Computed values

Formula; Space group; Case; Theory; Remark; Result
bare Mo(110); -; "band of the skeletal bend at N bonded to two C and two Mo (the higher in wavenumber of 2 such; one mode per cell) at the reacting site after the step NMe2* → MeN=CH2* + H* (earlier: NMe2 is adsorbed alone), 1.1 nm² cell"; r²SCAN+rVV10; "such values missed their lab check in r2SCAN+rVV10; the product may have lower forms"; "harmonic wavenumber 537 cm-1; harmonic wavenumber with D in place of H 480 cm-1"
ZrO2/SiO2 on Si(001); -; "added O atom (bonded to 3 Zr at 2.03 to 2.30 Å; 3.2 Å into the amorphous ZrO2 from the SiO2/ZrO2 interface nearest the channel's lower face) at interstitial O (charge -2; 3.2 Å into the amorphous ZrO2 from the SiO2/ZrO2 interface nearest the channel's lower face) in a stack"; HSE06 ΔSCF; "atoms' shifts narrowly missed their lab check; one small model of the interface; includes a wider rearrangement of the stack; includes this model's interface dipole"; core-level O 1s binding-energy shift (relative to the mean line inside the amorphous SiO2 on the channel's upper face without the defect) -1.99 eV
bulk GaP (F-43m) in which 3.12% of the phosphorus sites are occupied by sulfur (impurity density 7.7×10²⁰ cm⁻³); -; periodically doped with neutral impurities, r2SCAN cell parameters from before doping, excluding SOC; HSE06 on r²SCAN geometries; not checked against measurements; "band velocity relative to the undoped band's (corrected for the array's band folding, at the Fermi surface) 1.02; spectral weight kept by the unfolded band (at the Fermi surface) 76 %; share of the band on S (at the Fermi surface) 3.9 %; share of the band on the replaced atom before doping (at the Fermi surface) 1.2 %"
fluorine adatom on oxygen-precovered ruthenium (0001) (13.8 × 10¹⁴ O atoms/cm²); -; A = 1.02 nm²; r²SCAN+rVV10//rev-vdW-DF2; the same calculation in rev-vdW-DF2 missed its lab check on clean surfaces; "adsorption energy (negative if bound) -2.68 eV; change in adsorption energy from the clean surface (positive if weaker) 1.54 eV"
gallium zinc oxide (amorphous, 1 Ga per 5 Zn); -; "O atom (bonded to 1 Ga and 3 Zn; 3.86 Å from the defect) at an O vacancy holding one H (charge +1; as H on metal; the missing O was bonded to 1 Ga and 2 Zn; nearest metals Zn at 1.7 Å, Zn at 1.9 Å, Ga at 2.4 Å, Zn at 2.8 Å and Zn at 2.8 Å)"; LAK on r²SCAN geometries; "such values missed their lab check; a learned potential made the glass"; quadrupole coupling C_Q of ¹⁷O -3.68 MHz
a-InGaZnO (In:Ga:Zn = 1:3:6); -; "O atom (bonded to 1 Ga and 3 Zn; 3.80 Å from the defect) at an O vacancy (charge +2; the missing O was bonded to 1 Ga and 2 Zn; nearest metals Zn at 2.3 Å, Zn at 2.4 Å, Ga at 2.5 Å, Zn at 2.9 Å and Ga at 3.0 Å)"; LAK on r²SCAN geometries; "such values missed their lab check; a learned potential made the glass"; quadrupole coupling C_Q of ¹⁷O -2.34 MHz
reconstructed clean β-Si3N4(0001) surface after replacement of 2.7 N atoms per nm² with 3 Br each; -; cell area 1.50 nm²; HSE06//r²SCAN+rVV10; a rebuilt layer, which a real surface needn't reach; "highest occupied level of the slab's upper half (relative to vacuum) -7.02 eV; lowest unoccupied level of the slab's upper half (relative to vacuum) -2.29 eV"
Mg-Si co-doped h-BN-like AlN (8.33% Mg, 8.33% Si of cation sites), constrained to be planar; -; epitaxial constraint: wurtzite-phase (0001), biaxial strain 0%, single quasirandom configuration, Al40Mg4Si4N48; r²SCAN+rVV10; -; "mean Bader charge of Al 2.53 e; mean Bader charge of Mg 1.69 e; mean Bader charge of Si 3.19 e; mean Bader charge of N -2.51 e"
indium gallium oxide (amorphous, 1 In per 5 Ga); -; O atom (bonded to 3 Ga at 1.84 to 2.25 Å), defect-free quenched configuration #6; LAK on r²SCAN geometries; "such values missed their lab check; a learned potential made the glass"; quadrupole coupling C_Q of ¹⁷O 5.11 MHz
α-Al2O3; R-3c; Cl on O's site next to F on O's site, charge +1, spin 1/2, about C1 symmetry, nucleus: Al with 5 O at 1.80 to 2.20 Å, with the most spin; HSE06; "this charge is never the stable one; the isotropic part lacks core polarization"; "isotropic ²⁷Al hyperfine coupling a 641 MHz; axial ²⁷Al hyperfine coupling b (A∥ = a + 2b) 25.9 MHz"
gaseous TaCl5(NHMe2); -; name: pentachloro(dimethylamine)tantalum; binary-encounter-Bethe (BEB) theory on G0W0 levels//ωB97X-D3(BJ); not checked against measurements; "total electron-impact ionization cross section at 100 eV 29.2 Å²; total electron-impact ionization cross section at 200 eV 22.7 Å²; total electron-impact ionization cross section at 500 eV 13.1 Å²; total electron-impact ionization cross section at 1000 eV 7.85 Å²"
CH on Se's site in free-standing monolayer 1T-SnSe2; -; -; r²SCAN+rVV10; not checked against measurements; formation energy when neutral (from graphite, H2 gas and solid Se) 3.21 eV
ScBr3 adsorbed on Al/Sc-terminated Al3Sc(111) precovered with 5.2 C2H5 per nm²; -; 1.16 nm² cell; rev-vdW-DF2; this method missed its lab check on clean surfaces; adsorption energy (negative if bound) -1.35 eV
pre-reaction complex of the gas-phase ligand exchange TiHCl3 + BH3 → TiH2Cl2 + BH2Cl; -; in the singlet electronic state; ωB97X-D3(BJ); -; "entropy at 298 K and 1 bar relative to the separated reactants -159.8 J/(mol K); Ti-B distance (additional bond between the two reactants) 2.11 Å; Ti-B Mayer bond order (additional bond between the two reactants) 0.70; Ti-H distance (additional bond between the two reactants) 1.94 Å; Ti-H Mayer bond order (additional bond between the two reactants) 0.28; H-B distance (additional bond between the two reactants) 1.25 Å"
cubic La2O3; -; interstitial silver; HSE06; -; "distance from the Ag atom to its nearest neighbour, O (charge +3) 2.04 Å; distance from the Ag atom to its nearest neighbour, O (charge +2) 2.26 Å; distance from the Ag atom to its nearest neighbour, O (charge +1) 2.16 Å; distance from the Ag atom to its nearest neighbour, O (charge -1) 2.75 Å"
gaseous Rh(OH)3F3; -; -; ωB97M-V//ωB97X-D3(BJ); the doublet is spin-contaminated, so the true gap may be twice this; energy of the doublet relative to the quartet 1.9 kJ/mol
amorphous GeO2 network; -; reaction Ge-O + CH3OH → Ge-OCH3 + H-O of one molecule with one Ge-O bond, for cleavage of one 1.77 Å bond selected for a low transition-state energy, where the attacked Ge has 4 O neighbors and the departing O has 2 Ge neighbors, with an Ge–O–Ge angle of 124°; rev-vdW-DF2 on r²SCAN+rVV10 geometries; "not checked against measurements; a learned potential made the glass; other bonds change too"; energy of the molecule beside the bond before it reacts (relative to the free gas and the empty glass) -0.90 eV
monoclinic ZrO2; P21/c, #14; carbon–lanthanum complex (C_O–La_Zr), charge 0, spin 1/2, on the O site with 4 Zr at a mean 2.21 Å, about C1 symmetry, nucleus: La with 6 O at 2.25 to 2.46 Å and 1 C at 2.57 Å, part of the defect, 2.57 Å from the atom with the most spin; PBEsol on HSE06 geometries; -; net spin on the atom (in its Voronoi cell) 0.033 electrons
an N vacancy near the interface of Al2O3 on GaN(0001); -; 1.5 Å into the GaN from interface 1, the Ga face, (0001), of GaN against Al2O3; HSE06; "one site in one model; a metastable level; the defect moves or rebonds away from this site; includes a wider rearrangement of the stack; a lower state of another sort isn't counted; this method missed its lab check"; transition level above valence band of GaN (+3/+2) 2.05 eV
initially bare monoclinic WO3(001), after replacing 5.5 O per nm² by S; -; 1.08 nm² cell; rev-vdW-DF2//r²SCAN+rVV10; -; shift of the vacuum level from the unmodified surface (against the potential deep in the slab) -0.82 eV
hydrogenated amorphous Si network (H12Si108) in which 10% of the atoms are H; -; reaction Si-Si + HBr → Si-Br + H-Si of one molecule with one Si-Si bond, at one 2.33 Å bond selected for its low-energy transition state, attacked Si coordinated to 4 Si, leaving Si to 4 Si at 89°, 111° and 134° to that bond; rev-vdW-DF2 on r²SCAN+rVV10 geometries; "barely checked against measurements; a learned potential made the glass; other bonds change too; probably about 0.2 eV too low, to judge by coupled cluster on molecules; the attacked bond doesn't fully break"; activation barrier (from the molecule's lowest state beside the bond) 0.23 eV
α-quartz SiO2; P3221; Hf on Si's site next to S on O's site, charge +3, spin 1/2, about C1 symmetry, nucleus: O with 2 Si at 1.62 to 1.63 Å, 2.78 Å from the atom with the most spin; HSE06; -; "isotropic ¹⁷O hyperfine coupling a -18.4 MHz; axial ¹⁷O hyperfine coupling b (A∥ = a + 2b) -5.77 MHz; quadrupole coupling eQVzz/h of ¹⁷O -5.30 MHz; field-gradient asymmetry η 0.27; net spin on the atom (in its Voronoi cell) 0.038 electrons; net s spin on the atom (in its PAW sphere) 0.002 electrons"
C2H4(ads) on Ni2Al3(10-11) with Al termination; -; -; detailed balance with unit sticking on rev-vdW-DF2; this method missed its lab check on binding energies; "log10 of the desorption rate constant in s⁻¹ (200 °C) -0.6; log10 of the desorption rate constant in s⁻¹ (300 °C) 2.4; log10 of the desorption rate constant in s⁻¹ (400 °C) 4.4"
W; Im-3m, #229; Ru impurity on the (110) surface, surface: vicinal (5 4 -1) (no reconstruction), step-edge direction: [1-11], terrace width: 11.6 Å, coverage: 1 Ru per 8.2 Å of step, Ru site: terrace adatom; RPBE on rescaled PBEsol geometries; -; magnetic moment of Ru 0.0 μB
added Ge atom in a-In2O3; -; total charge +4, sample mean over the set of cells; r2SCAN; a learned potential made the glass; "Bader charge of Ge (at the transition state of migration) 2.38 e; net spin moment (at the transition state of migration) 0.0 μB; distance from Ge to its nearest atom (at the transition state of migration) 1.75 Å; strain energy of the glass (at the transition state of migration) 7.96 eV"
HfZrO4; Pc, #7; tantalum–yttrium complex (Ta_Hf–Y_Hf), polar orthorhombic phase, Hf and Zr in alternate (001) planes, charge +1, spin 1/2, about C1 symmetry, nucleus: O with 2 Hf at 2.12 to 2.21 Å, 1 Zr at 2.28 Å and 1 O at 2.33 Å, with the most spin; r²SCAN on HSE06 geometries; a lower, rearranged state exists; "quadrupole coupling eQVzz/h of ¹⁷O -7.69 MHz; net spin on the atom (in its Voronoi cell) 0.506 electrons"
cubic zinc-blende Al0.75Sc0.25N with 4.17% of the cations substituted by Zn and 4.17% by Zr; -; fully relaxed, single Al32Sc12Zr2Zn2N48 SQS; HSE06 on r²SCAN+rVV10 geometries; not checked against measurements; "highest filled level relative to the wurtzite phase's (aligned at the anions) 0.14 eV; lowest empty level relative to the wurtzite phase's (aligned at the anions) -0.39 eV"
Ir(CH2CCH2) adsorbed on Ir(111) already carrying 5.8 N adatoms per square nanometre; -; A = 1.03 nm²; r²SCAN+rVV10//rev-vdW-DF2; the same calculation in rev-vdW-DF2 missed its lab check on clean surfaces; "formation energy (against Ir(s), CH4(g) and H2(g)) 5.22 eV; change in adsorption energy from the clean surface (positive if weaker) 1.23 eV"
a free-standing (101) film of 6 cation layers cut from anatase (I41/amd) TiO2; -; 2×1 cell, bare, doped with 1 Y for Ti and 1 interstitial H per 39 Å² cell, dopants in the outermost cation layer; LDA on r²SCAN+rVV10 geometries; not checked against measurements; "solution energy (taking up bixbyite Y2O3 and H2O and giving off rutile TiO2) -0.329 eV per Y; change on doping in the vacuum-level step (face near the dopants minus far face) -1.46 eV"
thermal ALD process for WSi2 with WCl5 as the first precursor and SiH2Cl2 as the second reactant on Si-terminated tetragonal WSi2(112); -; doses: 10 Pa for 2 s then 100 Pa for 10 s, with 5 s purges; a mean-field microkinetic model on rev-vdW-DF2 (worse than guessing on published processes); "this model missed its lab check; some by-products' volatility is assumed; whether it grows is reversed if a metal atom can join or leave the film with one halogen; saturation is unsure, as dense layers rebuild the surface; no growth of WSi2; that may be false, as this functional puts deposition too far uphill"; net Si growth per cycle (300 °C) -0.010 atoms/nm²
cubic In2O3; -; palladium on the indium site, charge 0, spin 1/2, on the In site with 6 O at a mean 2.18 Å, about Ci symmetry, nucleus: In with 6 O at 2.14 to 2.24 Å, 3.35 Å from the atom with the most spin, mean of 2 alike, the lower in axial coupling's size of 2 such; HSE06; -; "quadrupole coupling eQVzz/h of ¹¹⁵In 148 MHz; field-gradient asymmetry η 0.86; net spin on the atom (in its Voronoi cell) -0.001 electrons; net s spin on the atom (in its PAW sphere) -0.001 electrons"
indium zinc oxide (amorphous, 2 In per 1 Zn); -; "O atom (bonded to 4 In; 3.95 Å from the defect) at an O vacancy (charge 0; the missing O was bonded to 2 In and 1 Zn; nearest metals In at 1.5 Å, In at 1.9 Å, Zn at 2.1 Å, Zn at 3.6 Å and In at 3.6 Å)"; r2SCAN; "not checked against measurements; a learned potential made the glass; includes a lasting rearrangement of the glass; with the core hole its sign may differ"; "initial-state O 1s binding-energy shift (relative to its element's mean in the defect-free film) 0.42 eV; initial-state O 1s binding-energy shift (relative to the same atom without the defect) 0.02 eV"